At the r2SCAN+rVV10 level, CsRb2Ba2Br7 [Imm2] shows an a-axis hole effective mass of 2.1 m0 and a m_h* along c of 2.6 m0. At the r2SCAN+rVV10 level, NiPS₄ [P1̄] shows a hole eff. mass (14° from [101]) of 2.4 m0, an effective hole mass along a direction 18 degrees from the crystallographic b axis of 3.7 m0 and a hole eff. mass (19° from [111̄]) of 6.4 m0. According to DFT (r2SCAN), strontium gadolinium fluoride (SrGdF₅) [C2/c] has an effective hole mass m_h parallel to [101] of 6.3 m0 and a hole eff. mass (17° from [101̄]) of 14 m0. According to DFT (r2SCAN), sodium protactinium tin sulfide (Na₃PaSn₂S₆) [C2/m] has an a-axis hole effective mass of 0.53 m0, an effective hole mass parallel to b of 0.58 m0 and a hole effective mass perpendicular to the ab plane of 16 m0. According to r2SCAN+rVV10, LiSH·H2O [C2/m] has a hole effective mass at 27 degrees from the crystallographic c direction of 3.7 m0, a hole eff. mass (18° from [101]) of 5.2 m0 and an effective hole mass parallel to b of 6.3 m0. At the r2SCAN+U+rVV10 level, potassium lead vanadium chloride (K₂PbVCl₈) [P2/m] shows an effective hole mass m_h parallel to [101] of 0.67 m0 and an effective hole mass parallel to b of 5.9 m0. According to DFT (r2SCAN), bismuth indium fluoride (BiInF₆) [R3̄] has a hole effective mass m_h* in the (001) plane of 2.1 m0 and a m_h* along c of 1.4 m0. According to r2SCAN+rVV10, potassium thallium bromide (K₄TlBr₅) [Immm] has an effective hole mass parallel to b of 0.32 m0 and an a-axis hole effective mass of 12 m0. At the DFT (r2SCAN) level, CsAl(SeO₄)₂ [C2/m] shows an effective hole mass parallel to b of 1.3 m0 and a hole effective mass m_h* at 13° from [100] of 18 m0. According to DFT (r2SCAN), K6SrO4 [P63mc] has a hole effective mass m_h* in the (001) plane of 17 m0. According to r2SCAN+rVV10, KTl2BrF2 [P21/m] has a hole eff. mass (13° from [101]) of 0.59 m0, an effective hole mass parallel to b of 1.2 m0 and a hole eff. mass (12° from [101̄]) of 2.0 m0. According to DFT (r2SCAN), Ba6O5Se [C2/m] has an effective hole mass m_h parallel to [101̄] of 0.42 m0, an effective hole mass m_h parallel to [101] of 6.0 m0 and an effective hole mass parallel to b of 9.9 m0. At the DFT (r2SCAN) level, niobium iridium tin germanide (Nb₂Ir₂SnGe) [Pm] shows an effective hole mass parallel to b of 0.68 m0, a hole effective mass at 9° from the normal to the bc plane of 0.74 m0 and a hole effective mass at 9 degrees from the crystallographic c direction of 0.82 m0. According to r2SCAN+U, Mn3Cr3W2O16 [P1] has a hole eff. mass (3° from [11̄0]) of 1.1 m0 and a hole eff. mass (3° from [110]) of 1.8 m0. At the r2SCAN+rVV10 level, thallium barium niobium chloride (Tl₂BaNbCl₈) [P2/m] shows an effective hole mass m_h parallel to [101̄] of 13 m0. According to r2SCAN+U+rVV10, CsTiBr4 [C2/c] has a m_h* along c of 2.0 m0.